Q: What does r2SCAN molecular dynamics give for one impact of a neutral 35 eV Ar atom on Si$_{0.5}$Ge$_{0.5}$(100)-p(2×2) (clean, buckled dimers) (normal incidence, impact line 0.80 Å from a top Ge atom and 1.81 Å from another Ge atom 1.5 Å below the top, slab at 0 K) (remark: one trajectory, not a mean)?
A: The kinetic energy of all atoms neither sputtered nor reflected at the end of the run (453 fs) is 7.59 eV, the final potential energy gain after 453 fs is 15.68 eV and the energy lost to the surrounding solid (modeled as damping) by the end of the simulation at 453 fs is 8.07 eV.

Q: What does r2SCAN molecular dynamics give for one impact of a neutral 50 eV Ar atom on Si(100)-(2×1) with Br-saturated dimers (1 Br on each dimer Si) (incident at 30° from the normal, on a line that passes 1.73 Å from Br 2.1 Å above the top and 1.54 Å from Si 1.2 Å below the top, slab at 0 K) (remark: the slab is thin for this impact; one trajectory, not a mean)?
A: The kinetic energy of all atoms neither sputtered nor reflected at the end of the run (564 fs) is 7.37 eV, the final potential energy gain after 564 fs is 22.63 eV and the energy lost to the surrounding solid (modeled as damping) by the end of the simulation at 564 fs is 19.97 eV.